Calculated properties

HISS predicts that a (110)-oriented surface of Sc2ZrPd (P4/mmm) (film thickness 4.6 Å) has a density of states within about 0.2 eV of the Fermi level of 0.965 states/eV per atom.